vdW-DF-cx run on rhombohedral HgCd6Te7 [R3m] (remark: doubtful: it includes the strain energy of another functional's geometry) finished: heat of formation = -0.29 eV/atom
HSE06 run on trigonal Co3Fe2Si [P-3m1] finished: heat of formation = -0.51 eV/atom
HSE06 run on hexagonal HfTe [P63mc] (remark: doubtful: it includes the strain energy of another functional's geometry) finished: heat of formation = -0.28 eV/atom
PET-MAD-S 1.6 (machine-learned potential) run on Mg2CdSe2Te [Cmc21] finished: heat of formation = -1.14 eV/atom
rSCAN run on rhombohedral Hg3ZnSe4 [R3m] (remark: doubtful: it includes the strain energy of another functional's geometry) finished: heat of formation = -0.37 eV/atom
HSE06 run on trigonal SrAl2SiSn [P3m1] finished: heat of formation = -0.28 eV/atom
r²SCAN run on LiLaNCl [R3m] finished: heat of formation = -1.76 eV/atom
MACE-MPA-0 (machine-learned potential) run on monoclinic Lu2Li2STe3 [C2] finished: heat of formation = -1.21 eV/atom
MACE-MPA-0 (machine-learned potential) run on rhombohedral Zn2CdS3 [R3m] finished: heat of formation = -0.73 eV/atom
GGA-PBEsol run on Zr4N3 [Cmmm] finished: heat of formation = -1.71 eV/atom
GGA-PBEsol run on orthorhombic In4As3Sb [Pmm2] finished: heat of formation = -0.15 eV/atom
MS2 run on tetragonal Al2InNP2 [I-4m2] finished: heat of formation = -0.53 eV/atom